| Compound | Symmetry | Method | g(E_F) [per eV per atom] |
|---|---|---|---|
| MnCoSi2 | P4/mmm, no. 123 | r²SCAN | 0.15 |